Simulation summary

Task: estimate the r2SCAN on r2SCAN+rVV10 geometries result for an N atom (bonded to 2 C and Hf, and to Ru of the surface) of intact adsorbed HfCp(NMe2)3 on (0001) face of ruthenium with 25% of its hcp hollows filled by oxygen in a 2×2 superstructure (surface concentration Γ = 0.99 nm⁻²).
Answer: ground-state QTAIM charge of N -1.16 e, atoms-in-molecules (AIM) charge on N with the core vacancy present and its charge counted -1.16 e and increase in the adsorbate's Bader electron population with the core hole (an overestimate of the charge transfer) 0.61

Task: estimate the r2SCAN+rVV10//rev-vdW-DF2 result for Si3H8(ads) → SiH3SiH2(ads) + SiH3(ads) on C49-TiSi2(021) (Si termination, a < c < b) (remark: not checked against measurements; an adsorbate has partly split).
Answer: surface reaction energy ΔE, each adsorbate in its own cell -1.22 eV

Q: What does rev-vdW-DF2 give for an isolated Ir adatom on H-terminated Ge(100)-(2×1) (one H per dimer atom) (surface reaction allowed) (remark: the same calculation in r2SCAN+rVV10 missed its lab check; it reacts with the surface, and a lower structure may well be missing)?
A: The energy released on adsorbing a free atom from vacuum (positive if exothermic) is 5.67 eV.

Q: What does DFT (r2SCAN) give for Ru substituting for Al at the metastable form of the coincidence interface of RuAl(110) with O-terminated α-quartz SiO2(0001) (substituting on the most open Al site, one antisite atom per 1.26 nm², matched at 10:6 surface cells, rotated by 0°, SiO2 strained by 1.1% and -1%) (remark: not checked against measurements; an idealized interface, with no sites tried inside the SiO2; the partner has distorted; the clean interface may be only metastable; the host has moments that may be an artifact; the interface was relaxed in a higher electronic state)?
A: The E_seg vs. substitutional solute in bulk RuAl (E_seg < 0: segregation favored) is 0.35 eV.

Task: estimate the PBEsol ΔSCF on r2SCAN+rVV10 geometries result for a Cl atom (in Cl5Ta; bonded to Ta; Cl-Ta 2.32 Å; one of 3 alike) of reacted TaCl5 (inserted into a surface Si-O bond) on dehydrated amorphous SiO2 surface exposing strained silicon atoms and bearing 1.4 free OH groups per square nanometer (surface concentration Γ = 0.69 nm⁻²) (remark: its lab check passed, but had no case like this; one small patch, and a learned potential made the glass; the surface is metastable, as it has a lower form; other products may be lower).
Answer: BE(Cl 2p3/2) relative to E_vac of the surface prior to adsorption (single-line experimental calibration) 204.44 eV

Q: What does r2SCAN+rVV10//rev-vdW-DF2 give for SiH3Cl on the Si-precovered (16.9 atoms nm⁻²), Si-terminated tetragonal MoSi2(112) surface (slab area 1.24 × 10⁻¹⁴ cm² per cell) (remark: the same calculation in rev-vdW-DF2 missed its lab check on clean surfaces; the surface itself rearranges; the layer rearranges into a lower form than its reference; the layer has a lower arrangement that the search missed)?
A: The Ead (negative = bound) is -0.40 eV and the ΔΔE_ads vs. clean surface (positive = weaker binding) is -0.05 eV.

Task: estimate the HSE06 ΔSCF on r2SCAN geometries result for an In atom (neighbours O at 2.04, 2.07, 2.07 and 2.12 Å; nearest metal Zn at 3.23 Å; 2.21 Å from the defect) at an O vacancy (charge +2; the missing O was bonded to 3 In and 1 Zn; nearest metals In at 2.2 Å, In at 2.6 Å, Zn at 2.7 Å, In at 2.7 Å and In at 3.3 Å) in a-In–Ga–Zn–O with cation ratio In:Ga:Zn = 2:1:1 (remark: not checked against measurements; a learned potential made the glass; includes a lasting rearrangement of the glass; without the cell's charged background, about 0.2 eV higher per unit of positive charge).
Answer: XPS chemical shift ΔEb of the In 3d level relative to its mean in the defect-free film 0.57 eV

Task: estimate the harmonic transition-state theory on RPBE//rev-vdW-DF2 result for MoOCl2* → MoOCl* + Cl* on the Si-terminated Mo5Si3(110) surface (remark: the barrier may be too low, as DFT didn't follow the whole path; the saddle is mainly another motion than the bond's breaking).
Answer: log10(kf/s⁻¹) at 200 °C 8.8, log10(kf/s⁻¹) at 300 °C 9.7, log10(kf/s⁻¹) at 400 °C 10.3 and log₁₀(k_−1/s⁻¹), reverse step, per site with θ = 1 for each reacting adsorbate, T = 300 °C 7.7

Q: What does r2SCAN+rVV10 give for SiI4 on the hydroxylated (0001) face of alpha-phase Al2O3 bearing 15.3 bridging OH nm⁻² (molecular adsorbate, areal density 0.73 nm⁻²)?
A: The E_def,surf is 0.01 eV, the ΔE_def of the adsorbate is 0.00 eV, the E_int between the deformed adsorbate and surface is -0.62 eV, the dispersion component of the adsorption energy from the nonlocal correlation functional is -0.42 eV, the ΔZPE_ads is 0.01 eV and the harmonic wavenumber of the highest-frequency adsorbate mode is 405 cm⁻¹.

Q: What does DFT (r2SCAN) give for an O atom (bonded to 3 In and 1 Ga; 2.88 Å from the defect) at an O vacancy holding one H (charge +1; as H on metal; the missing O was bonded to 2 In, 1 Ga and 1 Zn; nearest metals Zn at 1.9 Å, In at 2.2 Å, Ga at 2.4 Å, In at 2.6 Å and Zn at 3.1 Å) in amorphous In-Ga-Zn oxide (In:Ga:Zn = 2:1:2) (remark: such values missed their lab check; a learned potential made the glass)?
A: The oxygen-17 quadrupolar coupling C_Q is -1.11 MHz and the asymmetry parameter η of the electric field gradient tensor is 0.32.

Q: What does r2SCAN+rVV10 give for the reaction SiMe3(NMe2) → SiMe3* + NMe2* (dissociative adsorption) on uncovered Cu2O(111) surface (slab model with a 1.24 nm² lateral cell) (remark: the reference surface relaxed to a lower form)?
A: The Bader partial charge of the reacting copper atom at the transition state is 0.54 e, the Bader partial charge of the reacting oxygen atom at the transition state is -1.30 e, the Bader partial charge of the reacting silicon atom at the transition state is 2.96 e and the Bader partial charge of the reacting nitrogen atom at the transition state is -1.22 e.

Task: estimate the ωB97M-V//ωB97X-D3(BJ) result for the fragmentation of gas-phase SiH(NH2)3⁺ to NH2⁺ and neutral SiH(NH2)2 (remark: not checked against measurements).
Answer: ΔE of dissociation at 0 K 7.15 eV

Task: estimate the ωB97M-V/SMD//B3LYP-D4 result for the SiH2(OH)-SiH3 + CH3CO3H reaction (aqueous Si-Si oxidation, cluster model of Si) (3 additional explicit water molecules, 1 M etchant, stepwise oxidation) (remark: this method missed its lab check).
Answer: G_rel of the reactant complex (RC) at 25 °C, with the infinitely separated reactants set to zero 20.1 kJ/mol, ΔG(separated reactants → intermediate adduct) at 25 °C 74.2 kJ/mol, Gibbs free energy of TS2 (Si–O bond formation, Si–Si and O–O bond cleavage) relative to the separated reactants at 25 °C 84.6 kJ/mol and relative free energy of the product complex (PC) at 25 °C, with the sum of the isolated reactants set to zero -523.5 kJ/mol

Q: What does HSE06 ΔSCF on r2SCAN geometries give for an In atom (neighbours O at 2.05, 2.11, 2.20, 2.22, 2.31 and 2.31 Å; nearest metal Ga at 2.94 Å) in a-In–Ga–Zn–O with cation ratio In:Ga:Zn = 2:2:1 (undefected host, quenched structure no. 2) (remark: not checked against measurements; a learned potential made the glass)?
A: The XPS chemical shift ΔEb of the In 3d level relative to its mean in the defect-free film is -0.42 eV.

Q: What does DFT (r2SCAN) give for Pd2Si (dipalladium silicide) in #189?
A: The average Bader charge of Pd is -0.39 e and the average Bader charge of Si is 0.77 e.

Task: estimate the B2GP-PLYP-D3(BJ)//ωB97X-D3(BJ) result for the gas-phase dissociative electron attachment e⁻ + SnMe3(OMe) → SnMe2(OMe)⁻ + CH3 (remark: not checked against measurements).
Answer: thermochemical threshold at 0 K 0.94 eV